{"compound": "(B, F) co-doped anatase TiO2 (1 B_Ti + 1 F_O in 8 f.u.)", "system": "most stable ordering identified (P1), optimized at zero stress, undistorted anatase axes labeled so that a ≤ b, single-domain state at 0 K and fixed strain", "method": "GGA-PBEsol", "remark": "the same calculation in r2SCAN+rVV10 missed its lab check; the cell is polar, so this may be a frozen ferroelectric's response", "average static dielectric constant": 39.1, "static dielectric constant along a": 51.7, "static relative permittivity along the b axis": 39.9, "static permittivity parallel to the c axis": 25.9}
{"compound": "polar orthorhombic (Pca21) HfO2 with Y on 6.25% of the cation sites and compensating vacancies on 1.56% of the O sites", "system": "(001) film at +2% biaxial strain, one quasi-random Hf30Y2O63 cell", "method": "GGA-PBEsol", "remark": "not checked against measurements", "mean strain-clamped static permittivity, electronic plus ionic": 24.8, "static relative permittivity εr along the film normal at constant strain": 25.1, "mean optical dielectric constant": 5.05, "εaa(0) at fixed strain, a being the long axis": 21.4, "clamped static relative permittivity along b": 28.0, "clamped static relative permittivity along the polar axis c": 25.1}
{"compound": "rutile phase of TiO2", "system": "(001) thin film under 50% of the strain needed to match the RuO2 lattice, space group P42/mnm, parent rutile axes a ≤ b, single-domain state at 0 K, strain held fixed", "method": "DFT-LDA", "remark": "the same calculation in r2SCAN+rVV10 missed its lab check; functionals disagree over twofold along one direction; undoped rutile TiO2 comes out much too soft", "average static dielectric constant": 184, "static εr perpendicular to the film surface": 242, "static dielectric constant along a": 155, "static relative permittivity along the b axis": 155, "static permittivity parallel to the c axis": 242}
{"compound": "monoclinic (P21/c) ZrO2 where Gd and Ti occupy 6.25% and 3.12% of the cation sites and compensating vacancies occupy 1.56% of the O sites", "system": "stress-free, Zr29Gd2TiO63 SQS supercell, one configuration", "method": "HSE", "mean strain-clamped static permittivity, electronic plus ionic": 19.6, "lowest eigenvalue of the clamped static dielectric tensor": 17.1, "second-largest principal static permittivity at constant strain": 20.0, "maximum principal value of the clamped static dielectric tensor (constant strain)": 21.5}
{"compound": "Sc-doped monoclinic Hf0.5Zr0.5O2 (P21/c) with Sc on 12.5% of cation sites and charge-compensating vacancies on 3.12% of O sites", "system": "film constrained in plane to the (001) net of the polar phase, biaxially strained by 0%, own lowest-energy orientation, alloy modeled by one Hf14Zr14Sc4O62 SQS", "method": "r2SCAN+rVV10", "remark": "not checked against measurements", "mean strain-clamped static permittivity, electronic plus ionic": 17.7, "out-of-plane static permittivity at fixed strain, long axis along the film normal and twofold axis in plane": 15.6, "mean optical dielectric constant": 4.65, "lowest eigenvalue of the clamped static dielectric tensor": 15.2, "second-largest principal static permittivity at constant strain": 18.8, "maximum principal value of the clamped static dielectric tensor (constant strain)": 19.0}
{"compound": "Hf0.5Zr0.5O2:Sn (12.5 cat%) in the monoclinic P21/c phase", "system": "stress-free, Hf14Zr14Sn4O64 SQS supercell, one configuration", "method": "r²SCAN", "mean strain-clamped static permittivity, electronic plus ionic": 18.8, "lowest eigenvalue of the clamped static dielectric tensor": 15.3, "second-largest principal static permittivity at constant strain": 19.3, "maximum principal value of the clamped static dielectric tensor (constant strain)": 21.8}
{"compound": "rutile TiO2 with 1 Ge for Ti in 8 formula units", "system": "(110) film clamped to the lattice of RuO2, space group Cm, the ideal rutile cell's axes a ≤ b, single domain at 0 K and fixed strain", "method": "GGA-PBEsol", "remark": "the same calculation in r2SCAN+rVV10 missed its lab check; a very soft mode makes the permittivity uncertain normal to the film; for one orientation of the dopants; the cell is polar, so this may be a frozen ferroelectric's response; undoped rutile TiO2 comes out much too soft", "average static dielectric constant": 254, "static εr perpendicular to the film surface": 178, "static dielectric constant along a": 235, "static relative permittivity along the b axis": 235, "static permittivity parallel to the c axis": 292}
{"compound": "Zn-doped monoclinic ZrO2 (P21/c) with Zn on 9.38% of cation sites and charge-compensating vacancies on 4.69% of O sites", "system": "stress-free, Zr29Zn3O61 SQS supercell, one configuration", "method": "DFT-LDA", "mean strain-clamped static permittivity, electronic plus ionic": 19.1, "lowest eigenvalue of the clamped static dielectric tensor": 16.8, "second-largest principal static permittivity at constant strain": 20.0, "maximum principal value of the clamped static dielectric tensor (constant strain)": 20.4}
{"compound": "Si-doped t-HfO2 (P42/nmc, 6.25% Si on cation sites)", "system": "film constrained in plane to the (001) net of the polar phase, biaxially strained by -1%, own lowest-energy orientation, alloy modeled by one Hf30Si2O64 SQS", "method": "r2SCAN+rVV10", "remark": "this method missed its lab check; the tetragonal cell is distorted, and is tetragonal only on average", "mean strain-clamped static permittivity, electronic plus ionic": 29.9, "static permittivity normal to the film at fixed strain, with its fourfold axis in the film's plane": 32.9, "lowest eigenvalue of the clamped static dielectric tensor": 18.8, "second-largest principal static permittivity at constant strain": 32.5, "maximum principal value of the clamped static dielectric tensor (constant strain)": 38.5}
{"compound": "monoclinic HfO2, space group P21/c, with Y on 12.5% and Nb on 12.5% of cation sites", "system": "stress-free, Hf24Y4Nb4O64 SQS supercell, one configuration", "method": "r²SCAN", "mean strain-clamped static permittivity, electronic plus ionic": 19.6, "lowest eigenvalue of the clamped static dielectric tensor": 15.8, "second-largest principal static permittivity at constant strain": 20.3, "maximum principal value of the clamped static dielectric tensor (constant strain)": 22.5}
{"compound": "tetragonal (P42/nmc) phase of Hf0.5Zr0.5O2 with cation-site La on 6.25% of cation sites and anion-site F on 3.12% of anion sites", "system": "stress-free, Hf15Zr15La2O62F2 SQS supercell, one configuration", "method": "GGA-PBEsol", "remark": "the same calculation in r2SCAN+rVV10 missed its lab check", "mean strain-clamped static permittivity, electronic plus ionic": 57.1, "lowest eigenvalue of the clamped static dielectric tensor": 21.6, "second-largest principal static permittivity at constant strain": 68.6, "maximum principal value of the clamped static dielectric tensor (constant strain)": 81.1}
{"compound": "tetragonal P42/nmc Hf0.5Zr0.5O2", "system": "film constrained in plane to the (011) net of the polar phase, biaxially strained by 0%, own lowest-energy orientation, alloy modeled by one Hf16Zr16O64 SQS", "method": "GGA-PBEsol", "remark": "the same calculation in r2SCAN+rVV10 missed its lab check; functionals disagree widely", "mean strain-clamped static permittivity, electronic plus ionic": 74.9, "static permittivity normal to the film at fixed strain, with its fourfold axis in the film's plane": 108.9, "lowest eigenvalue of the clamped static dielectric tensor": 18.5, "second-largest principal static permittivity at constant strain": 97.2, "maximum principal value of the clamped static dielectric tensor (constant strain)": 108.9}
{"compound": "Sn-doped Sr2TiO4 (Ruddlesden-Popper phase, 2 Ti replaced per 4 formula units)", "system": "lowest arrangement found, stress-free, space group Cmmm, the ideal Ruddlesden-Popper cell's axes a ≤ b, single domain at 0 K and fixed strain", "method": "r2SCAN+rVV10 with PBEsol's Born charges and ε∞", "remark": "this method missed its lab check; its symmetry isn't settled", "average static dielectric constant": 24.8, "static dielectric constant along a": 29.0, "static relative permittivity along the b axis": 29.0, "static permittivity parallel to the c axis": 16.2}
{"compound": "Ba,Nb-codoped polar orthorhombic ZrO2 (Pca2₁) with 3.12% Ba and 6.25% Nb on the cation sites", "system": "stress-free, Zr29Nb2BaO64 SQS supercell, one configuration", "method": "r²SCAN", "mean strain-clamped static permittivity, electronic plus ionic": 28.6, "εaa(0) at fixed strain, a being the long axis": 23.8, "clamped static relative permittivity along b": 31.8, "clamped static relative permittivity along the polar axis c": 30.2}
{"compound": "ZrO2:Ti (12.5 cat%) in the monoclinic P21/c phase", "system": "stress-free, Zr28Ti4O64 SQS supercell, one configuration", "method": "GGA-PBEsol", "mean strain-clamped static permittivity, electronic plus ionic": 22.9, "lowest eigenvalue of the clamped static dielectric tensor": 17.8, "second-largest principal static permittivity at constant strain": 24.2, "maximum principal value of the clamped static dielectric tensor (constant strain)": 26.6}
{"compound": "Ti-doped t-ZrO2 (P42/nmc, 6.25% Ti on cation sites)", "system": "film constrained in plane to the (111) net of the polar phase, biaxially strained by +1%, own lowest-energy orientation, alloy modeled by one Zr30Ti2O64 SQS", "method": "r²SCAN", "remark": "the same calculation in r2SCAN+rVV10 missed its lab check; the tetragonal cell is distorted, and is tetragonal only on average", "mean strain-clamped static permittivity, electronic plus ionic": 53.6, "static permittivity normal to the film at fixed strain, with its fourfold axis at about 55° to the film's normal": 41.4, "lowest eigenvalue of the clamped static dielectric tensor": 18.5, "second-largest principal static permittivity at constant strain": 52.9, "maximum principal value of the clamped static dielectric tensor (constant strain)": 89.5}